BIn4 [R-3m] by r²SCAN -> density 6.58 g/cc, cohesive energy 3.06 eV/atom, Fermi-level density of states 0.36 per eV per atom
CuFe2Hf3Sn3 [P-62m] by GGA-PBEsol -> magnetic moment per atom 0.00 Bohr magnetons per atom
KAu3GeS4 [C2/c] by r²SCAN -> cell volume per atom 26.7 A^3/atom
Mn2O7Sc2 [Fd-3m] by r²SCAN -> calculated E_g 2.08 eV